DFT results

Compound, Symmetry, Theory, Magnetic moment [μB/atom]
YPdZn, Pnma, DFT-r2SCAN, 0.00
Ir6GeP2, I4/mmm, DFT-r2SCAN, 0.00
BaRhPdPt3, P-6m2, DFT-r2SCAN, 0.00
LiBa2NiN2, Pmmm, DFT-r2SCAN, 0.00
CaZn2P2, P-3m1, HSE06+D3, 0.00
UOBr4, I4/m, r2SCAN+D4, 0.00
BaTaO3, Pm-3m, DFT-r2SCAN, 0.00
PdSeCl, P42/mmc, r2SCAN+rVV10, 0.00